| Formula | Case | Theory | Remark | Result |
|---|---|---|---|---|
| an extra H atom in amorphous Ru70Ta30 | in one cell, at the highest saddle of the easiest endless path, with nearby atoms Ru 1.68, Ta 1.93, Ta 1.94 Å away, without zero-point energy | RPBE on rescaled r2SCAN geometries | the same calculation in r2SCAN missed its lab check on diffusion barriers; for H in metallic glasses such barriers are mostly above the measured ones; a learned potential made the glass | activation energy of permeation (per atom, from H2 gas) 0.53 eV; activation energy of diffusion 0.48 eV |
| excess nitrogen atom in a-W2C | mean across simulation boxes, uncorrected for zero-point motion | r²SCAN | not checked against measurements; the chain of hops may not join up in DFT; for H in metallic glasses such barriers are mostly above the measured ones; a learned potential made the glass | activation energy of permeation (per atom, from N2 gas) 1.52 eV |
| an extra C atom in amorphous Ta50N32O18 | in one cell, at the highest saddle of the easiest endless path, with nearby atoms N 1.46, Ta 2.15, Ta 2.17, Ta 2.26, Ta 2.27, Ta 2.60 Å away, without zero-point energy | RPBE on rescaled r2SCAN geometries | not checked against measurements; for H in metallic glasses such barriers are mostly above the measured ones; a learned potential made the glass | activation energy of permeation (per atom, from diamond) 2.58 eV |
| excess hydrogen atom in a-Ta50C25N25 | in one cell, at the highest saddle of the easiest endless path, with nearby atoms Ta 1.80, Ta 1.84, C 1.85, Ta 2.19, Ta 2.25 Å away, without zero-point energy | RPBE on rescaled r2SCAN geometries | not checked against measurements; a cell of the glass isn't fully settled; the settled glass's own saddles weren't calculated, which makes the barrier unsure; for H in metallic glasses such barriers are mostly above the measured ones; a learned potential made the glass | activation energy of permeation (per atom, from H2 gas) 1.05 eV; activation energy of diffusion 1.42 eV |
| excess helium atom in a-Ti35Al15N50 | in one cell, at the highest saddle of the easiest endless path, with nearby atoms Ti 1.81, Ti 1.93, N 2.02, N 2.08 Å away, without zero-point energy | RPBE on rescaled r2SCAN geometries | not checked against measurements; for H in metallic glasses such barriers are mostly above the measured ones; a learned potential made the glass | activation energy of permeation (per atom, from He gas) 2.97 eV; activation energy of diffusion 1.93 eV |
| excess boron atom in a-Ti35Al15N50 | one simulation cell, top saddle of the lowest-energy percolating diffusion path, with N at 1.36 Å and Ti at 2.14, 2.21, 2.40 Å, ZPE neglected | r²SCAN | not checked against measurements; the glass itself settled at a saddle, which makes this unsure; for H in metallic glasses such barriers are mostly above the measured ones; a learned potential made the glass | activation energy of permeation (per atom, from α-rhombohedral B) 2.31 eV |
| excess nitrogen atom in a-Ti35Al15N50 | one simulation cell, top saddle of the lowest-energy percolating diffusion path, with Al at 1.87 Å and Ti at 1.87, 2.30, 2.36 Å, ZPE neglected | PBEsol on rescaled r2SCAN geometries | not checked against measurements; an unconverged hop may be higher; exchange with the host's own atoms wasn't searched, and may be easier; for H in metallic glasses such barriers are mostly above the measured ones; a learned potential made the glass | activation energy of permeation (per atom, from N2 gas) 1.79 eV; activation energy of diffusion 3.56 eV |
| an extra F atom in amorphous Cu50Ta50 | in one cell, at the highest saddle of the easiest endless path, with nearby atoms Cu 2.05, Ta 2.06, Cu 2.38 Å away, without zero-point energy | PBEsol on rescaled r2SCAN geometries | not checked against measurements; for H in metallic glasses such barriers are mostly above the measured ones; a learned potential made the glass | activation energy of permeation (per atom, from F2 gas) -0.81 eV; activation energy of diffusion 1.22 eV |
| excess oxygen atom in a-Ti47N33O20 | single cell, highest saddle of the easiest percolating path, local environment Ti(1.93), Ti(2.00), Ti(2.08), Ti(2.15) Å, no ZPE | PBEsol on rescaled r2SCAN geometries | not checked against measurements; an unconverged hop may be higher; exchange with the host's own atoms wasn't searched, and may be easier; for H in metallic glasses such barriers are mostly above the measured ones; a learned potential made the glass | activation energy of permeation (per atom, from triplet O2 gas) -1.87 eV |
| excess carbon atom in a-Ru80P20 | single cell, highest saddle of the easiest percolating path, local environment Ru(1.90), Ru(1.91), Ru(1.95), Ru(2.37) Å, no ZPE | PBEsol on rescaled r2SCAN geometries | not checked against measurements; for H in metallic glasses such barriers are mostly above the measured ones; a learned potential made the glass | activation energy of permeation (per atom, from diamond) 1.92 eV; activation energy of diffusion 1.50 eV |
| an extra Cl atom in amorphous W2N | mean over cells, without zero-point energy | r²SCAN | not checked against measurements; a cell of the glass isn't fully settled; the settled glass's own saddles weren't calculated, which makes the barrier unsure; an unconverged hop may be higher; the glass itself settled at a saddle, which makes this unsure; leaves out a cell with no converged saddle; for H in metallic glasses such barriers are mostly above the measured ones; a learned potential made the glass | activation energy of permeation (per atom, from Cl2 gas) 4.01 eV |